Calculated properties

* oxygen vacancy in amorphous In–Ga–O (In:Ga = 2:1), sample #7, 180 atoms: HSE06 hybrid DFT (remark: a learned potential made the glass; not checked against measurements; corrected for the glass's own relaxation) long-range migration barrier from the deepest site (charge +2) 1.41 eV
* gas-phase dissociative ionization e⁻ + Ru(allyl)Br(CO)3 → Ru(allyl)(CO)3 + Br⁺ + 2 e⁻: ωB97M-V//ωB97X-D3(BJ) (remark: not checked against measurements) thermochemical threshold energy at 0 K 14.67 eV
* gaseous InMe2(NH2), name: amidodimethylindium: ωB97M-V//ωB97X-D3(BJ) root-mean-square radius of the extra electron's orbital in the relaxed anion 2.5 Å
* amorphous In-Ga-Zn oxide (In:Ga:Zn = 5:1:6), O atom (neighbours Ga at 1.91 Å (which has 4 O), Zn at 2.01 Å (4 O), In at 2.26 Å (5 O), In at 2.28 Å (5 O); 2.14 Å from the defect) at an O vacancy (charge +2; the missing O was bonded to 1 In, 1 Ga and 2 Zn; nearest metals Zn at 2.0 Å, Ga at 2.1 Å, In at 2.3 Å, Zn at 2.8 Å and Zn at 3.0 Å): r2SCAN meta-GGA (remark: not checked against measurements; a learned potential made the glass; without the cell's charged background, about 0.2 eV higher per unit of positive charge; with the core hole its sign may differ) initial-state O 1s binding-energy shift (relative to its element's mean in the defect-free film) 1.33 eV, initial-state O 1s binding-energy shift (relative to the same atom without the defect) 1.24 eV
* interfacial fluorine interstitial in coincidence-matched tetragonal WSi2(110)/3C-SiC(111) with the SiC slab terminated by Si, area per solute 0.71 nm², supercell with 4:9 surface cells, rotation angle 0.2°, in-plane strains in SiC of -1.7% and -2.5%: RPBE (remark: the same calculation in r2SCAN missed its lab check; an idealized interface, with no sites tried inside the SiC) Rice-Wang change in the work of separation per solute atom (negative if embrittling) (solute on the WSi2 fracture surface) -2.53 eV
* reaction CO* → C* + O* on Si-terminated CoSi2(111) precovered with 16.1 Si per nm², surface cell area 1.12 nm²: rev-vdW-DF2 (remark: this method missed its lab check on clean surfaces' barriers) activation barrier from the adsorbed reactant 1.59 eV, energy of the transition state relative to the gas-phase reactant 1.39 eV, energy of the transition state less that on the clean surface, both relative to the gas 0.77 eV
* the reaction Ti(C6H6)2(g) + 2 SiCl4(g) + 4 H2(g) → TiSi2(s) + 2 C6H6(g) + 8 HCl(g): ωB97M-V with measured sublimation enthalpies and rev-vdW-DF2's formation energy of the solid (remark: this method missed its lab check) reaction enthalpy at 298 K 3.60 eV
* bare Ru(0001), reaction [C4H9S]* + Hf(MeCp)2Me(OMe) → Me* + [C4H9S]Hf(MeCp)2(OMe) (Hf(MeCp)2Me(OMe) = methoxo(methyl)bis(methylcyclopentadienyl)hafnium) at a full inhibitor layer of butanethiol (bound by BuSH → C4H9S* + ½ H2; 5.7 per nm²), 1.57 nm² cell: rev-vdW-DF2//r2SCAN+rVV10 (remark: not checked against measurements; an inhibitor lifts off the surface, over an unknown barrier; from a constrained structure, not a true saddle) transition-state energy (relative to the separated reactants) 6.64 eV, activation barrier (from the adsorbed state) 7.17 eV
* Ba3Pb5 in Cmcm, r2SCAN structure, axes b < a < c: r2SCAN meta-GGA mean Fermi velocity 3.75 ×10⁵ m/s
* non-crystalline In–Ga–Zn oxide with [In]:[Ga]:[Zn] = 2:1:2, hydroxyl's O at interstitial H (charge +1): LAK with a full core hole on r2SCAN geometries (remark: such values missed their lab check; a learned potential made the glass; some sites aren't minima in HSE06; some sites include a lasting rearrangement of the glass) shift of the onset of the O K-edge absorption (relative to the same atom without the defect, mean over 14 sites) 1.80 eV, shift of the onset of the O K-edge absorption (relative to the same atom without the defect, lowest of 14 sites) 1.26 eV, shift of the onset of the O K-edge absorption (relative to the same atom without the defect, highest of 14 sites) 2.65 eV, scatter (1σ) of the shift of the onset of the O K-edge absorption (over 14 sites) 0.44 eV, shift of the onset of the O K-edge absorption (relative to the same atom without the defect, mean over the 3 sites where it's bonded to 2 In and 1 Zn) 1.94 eV, shift of the onset of the O K-edge absorption (relative to the same atom without the defect, mean over the 3 sites where it's bonded to 1 In and 1 Zn) 1.51 eV
* ZnO (P63mc) with Si on 6.25% of the Zn sites (2.6×10²¹ cm⁻³), periodic array of neutral dopants, at the undoped r2SCAN lattice, site symmetry 3m: r2SCAN meta-GGA (remark: not checked against measurements) mean nearest-neighbor distance of Si 1.654 Å, shortest nearest-neighbor distance of Si 1.652 Å, longest nearest-neighbor distance of Si 1.662 Å, displacement of Si from the lattice site 0.04 Å, mean nearest-neighbor distance of the replaced atom in the undoped host 1.973 Å
* clean Mo(110) surface, C atom (bonded to H and 2 C, and to 3 Mo of the surface; one of 2 alike) of intact adsorbed (benzene)(1,3-cyclohexadiene)ruthenium, surface coverage 0.89 nm⁻²: r2SCAN ΔSCF on r2SCAN+rVV10 geometries (remark: its lab check passed, but had no case like this; partly dissociated, with a bond stretched by over 18%) core-level C 1s binding energy (from the Fermi level, calibrated to one measured line) 284.41 eV
* V_O–2H complex near the interface of a-HfO2 on a-InGaZnO4, 0.8 Å deep in a-InGaZnO4, measured from interface 1: HSE06 hybrid DFT (remark: one site in one model; a nearby site is lower; a lower state of another sort isn't counted; includes a wider rearrangement of the stack; a lower structure may be missing; the passivant doesn't stay bonded at the defect; not checked against measurements) binding energy (positive if bound) relative to 2 free H atoms (Fermi level at the VBM of amorphous InGaZnO4) 10.83 eV, binding energy (positive if bound) relative to 2 free H atoms (Fermi level at mid-gap of amorphous InGaZnO4) 8.21 eV, binding energy (positive if bound) relative to 2 free H atoms (Fermi level at the CBM of amorphous InGaZnO4) 5.59 eV
* SiGe (F-43m) with B on 3.7% of the Si sites (8.7×10²⁰ cm⁻³), ordered alloy, periodic array of neutral dopants, at the undoped r2SCAN lattice: r2SCAN meta-GGA (remark: not checked against measurements) change from spin-orbit coupling in the Fermi level's depth in the band (undoped host with as many holes in rigid bands) 0.055 eV
* gas-phase reaction HfF4(C2H4) → HfF4 + C2H4: a collision-limit estimate on CCSD(T)//PBE0-D3(BJ) (remark: not checked against measurements) log10 of an upper bound on the high-pressure rate constant in s⁻¹ (200 °C) 13.0
* S substituting for Al at the Σ5 (310)[001] symmetric tilt grain boundary in L12 Al3Sc, 0.95 solute atoms per nm²: DFT (PBEsol) (remark: not checked against measurements) segregation energy from the same sort of site in bulk Al3Sc (negative if bound) (most stable site) -1.78 eV
* O vacancy near the interface in HfO2/SiO2/Si(001), 1.1 Å into the amorphous HfO2 from interface 2, the first interface of SiO2 with HfO2, total charge +1, reaction: H in the O vacancy → the vacancy + H on a nearby anion: r2SCAN + transition-state theory with a kT/h prefactor (remark: one path at one site in one model; not checked against measurements) log10 of the zero-point-corrected forward rate per second (at 125 °C) -27.3, log10 of the zero-point-corrected forward rate per second (at 400 °C) -10.7
* EtSH adsorbed on hydroxylated monoclinic HfO2(-111), with 2.3 terminal OH, 2.3 bridging OH and 2.3 H2O per nm², 0.76 intact molecules per nm²: RPA@PBEsol//r2SCAN+rVV10 (remark: not checked against measurements) adsorption energy (negative if bound) -0.74 eV
* gas-phase reaction Zr(OMe)3(OtBu) → Zr(OH)(OMe)3 + Me2C=CH2: PBE0-D3(BJ) (remark: not checked against measurements) reaction enthalpy at 298 K 77.2 kJ/mol, reaction entropy at 298 K and 1 bar 196 J/(mol K)
* an isolated pair of neutral Si and Ar atoms, lowest electronic state found, relative to the separate atoms: scalar-relativistic Hartree-Fock (remark: not checked against measurements) interaction energy (0.15 Å apart) 9135.6 eV, interaction energy (0.2 Å apart) 5275.9 eV, interaction energy (0.25 Å apart) 3320.2 eV, interaction energy (0.3 Å apart) 2256.3 eV, interaction energy (0.35 Å apart) 1640.1 eV, interaction energy (0.4 Å apart) 1199.8 eV
* sapphire (Al2O3), H-Si pair (H_i–Si_Al), charge -1, spin 1/2, about C3 symmetry, nucleus: O with 4 Al at 1.85 to 1.98 Å, 3.94 Å from the atom with the most spin, mean of 3 alike: r2SCAN on HSE06 geometries quadrupole coupling eQVzz/h of ¹⁷O 2.22 MHz, net spin on the atom (in its Voronoi cell) 0.003 electrons
* gaseous In(C5Me5), name: (pentamethylcyclopentadienyl)indium: ωB97M-V//ωB97X-D3(BJ) change in the cation's energy on relaxing from the neutral's geometry -0.43 eV
* ZnO in the P63mc structure containing 8.8×10²⁰ molybdenum impurities per cubic centimeter on 2.08% of the zinc lattice positions, periodically doped with neutral impurities, r2SCAN cell parameters from before doping, excluding SOC: LAK on r2SCAN geometries (remark: not checked against measurements) calculated band gap of the undoped host 1.462 eV
* amorphous Si3N4 with 4.3 NH2 and 4.3 NH per nm², etch step (*N)2SiF2 + H2O(g) → (*N)SiF2(OH) + *NH (H2O breaking the Si-N back bond; once the site has reacted with 1 HF; the site also has a dative bond to *NH), at the Si that starts bonded to F at 1.64, F at 1.68, N at 1.86, N at 1.96 and N at 1.97 Å, whose 1.96 Å bond breaks, 1.16 nm² cell: RPBE//r2SCAN+rVV10 (remark: r2SCAN+rVV10 missed its lab check on barriers; a barrierless path may exist; a higher saddle may lie on the way; its edge-sharing tetrahedra may be unusually reactive; one patch of a glass that a learned potential made; one site of one small amorphous model; the saddle covers only a later part of the step; the surface is metastable, as it has a lower form) activation barrier (from the adsorbed state) 1.33 eV, transition-state energy (relative to the separated reactants) 1.11 eV
* methylated amorphous SiO2 with 2.8 × 10¹⁴ Si-CH3/cm² and 1.4 × 10¹⁴ OH/cm² (SiOCH model), reaction O-H* + Ru(EtCp)2 → O-Ru(EtCp)* + EtCpH (Ru(EtCp)2 = bis(ethylcyclopentadienyl)ruthenium) at a full inhibitor layer of butylphosphonic acid (bound by BuPO3H2 + OH* → PC4H10O3* + H2O; 0.7 per nm²), lateral cell area 1.45 nm², under 10 Pa of gas: transition-state theory on optB88-vdW//r2SCAN+rVV10 (remark: not checked against measurements; one patch of a glass that a learned potential made; the slab may have a lower form; with estimated vibrations) log10 of the net rate per site in s⁻¹, ignoring competing reactions (150 °C) -19.5, log10 of the net rate per site in s⁻¹, ignoring competing reactions (250 °C) -14.9, log10 of the net rate per site in s⁻¹, ignoring competing reactions (350 °C) -12.0
* ZrF(OH)(H2O)6²⁺ (aq), dodecahedral, S = 0: ωB97M-V/SMD//B3LYP-D4 with no outer waters HOMO energy -11.446 eV, LUMO energy (may be a diffuse state) 0.324 eV, continuum solvation energy -1019.3 kJ/mol, dipole moment (about the center of mass) 17.99 D
* amorphous InGaZnO4 (cooled at 270 K/ps), O atom (neighbours Ga at 1.80 Å (which has 4 O), In at 2.05 Å (5 O), In at 2.21 Å (5 O); 3.08 Å from the defect) at interstitial H (charge -1; as H on metal; nearest metals In at 1.8 Å, In at 2.8 Å, Zn at 3.1 Å, Ga at 3.1 Å and Zn at 3.3 Å): LAK ΔSCF on r2SCAN geometries (remark: not checked against measurements; a learned potential made the glass; usually not the lowest form at this charge; without the cell's charged background, about 0.2 eV higher per unit of positive charge) core-level O 1s binding-energy shift (relative to its element's mean in the defect-free film) -0.28 eV
* amorphous In-Ga-Zn oxide (In:Ga:Zn = 1:3:6), O atom (bonded to 2 In, 1 Ga and 1 Zn; 3.75 Å from the defect) at interstitial H (charge +1; as a hydroxyl; nearest metals Ga at 2.4 Å, In at 2.6 Å, In at 2.6 Å, Zn at 2.7 Å and Zn at 2.9 Å): r2SCAN meta-GGA (remark: such values missed their lab check; a learned potential made the glass) quadrupole coupling C_Q of ¹⁷O 5.33 MHz, field-gradient asymmetry η 0.16
* partially F-substituted Si(100)-(2×1):H (one H per dimer atom, 6.8 H nm⁻² exchanged for F), reaction H(surface) + HF(g) → F(surface) + H2(g), 1.18 nm² surface cell: RPBE//r2SCAN+rVV10 (remark: r2SCAN+rVV10 missed its lab check on metals) mean reaction energy (from zero up to this coverage) -0.80 eV, mean reaction energy (from 5.1 per nm² up to this coverage) -0.76 eV
* outward diffusion of O at the Ir(111) surface, the most weakly bound atom of an adsorbed layer of 10.3 O atoms/nm² (6 per cell), with the others left on the surface, from its most stable site up to 2.15 Å deep to that on the surface: RPBE on rescaled rev-vdW-DF2 geometries (remark: not checked against measurements; the saddle leads to a state with a displaced host atom) overall barrier (without zero-point energy) 0.19 eV
* gaseous YCl2(OiPr)⁺, doublet, cation of: dichloro(isopropoxo)yttrium: ωB97X-D3(BJ) zero-point energy 2.667 eV
* H2O adsorbate on bixbyite Y2O3(111) bearing 9.3 F per nm² from fluorination, 0.52 intact molecules per nm²: r2SCAN+rVV10 (remark: one of several forms of this termination) deformation energy of the surface 0.15 eV, deformation energy of the adsorbate 0.02 eV, interaction energy of the deformed adsorbate and surface -1.05 eV, nonlocal dispersion term of the adsorption energy -0.10 eV, zero-point energy change on adsorption 0.11 eV, highest harmonic wavenumber of the adsorbate 3813 cm-1